Compound  System  Functional  Remark  Result
Si(001)–Si3N4 interface  N vacancy (charge +1; 1.6 Å into the amorphous Si3N4 from the interface; nearest its centre are Si at 1.4 Å, Si at 1.5 Å and N at 2.4 Å) in a stack  PBEsol on HSE06 geometries  atoms' shifts narrowly missed their lab check; one small model of the interface  initial-state Si 2p XPS shift produced by the defect at a single atomic site 1.4 Å from its center 0.28 eV; initial-state Si 2p XPS shift produced by the defect at a single atomic site 1.5 Å from its center 0.45 eV; initial-state N 1s core-electron binding energy shift (ΔCEBE) induced by the defect on one atom lying 2.4 Å from its centre, the lower in value of 2 classes at that radius -0.08 eV; initial-state ΔBE(N 1s) due to the defect (single atom, higher ΔBE of 2 site types 2.4 Å from defect center) 0.58 eV; initial-state N 1s XPS shift produced by the defect at a single atomic site 2.5 Å from its center 0.50 eV; initial-state Si 2p XPS shift produced by the defect at a single atomic site 2.7 Å from its center 0.55 eV
pseudomorphic Si0.5Ge0.5 on Si(001)  interstitial H (charge +1; 8.3 Å into the Si0.5Ge0.5 from the interface; nearest its centre are H at 0.0 Å, Si at 1.6 Å and Ge at 1.7 Å) in a stack  PBEsol on HSE06 geometries  atoms' shifts narrowly missed their lab check; one small model of the interface  initial-state Si 2p XPS shift produced by the defect at a single atomic site 1.6 Å from its center 0.66 eV; initial-state Ge 2p XPS shift produced by the defect at a single atomic site 1.7 Å from its center 0.83 eV; initial-state Ge 2p XPS shift produced by the defect at a single atomic site 2.9 Å from its center 0.26 eV; mean initial-state Si 2p core-level shift (CLS) in binding energy due to the defect for 2 atoms at 3.0 Å from its centre 0.32 eV; initial-state Si 2p XPS shift produced by the defect at a single atomic site 3.1 Å from its center 0.30 eV; initial-state Si 2p XPS shift produced by the defect at a single atomic site 3.2 Å from its center 0.29 eV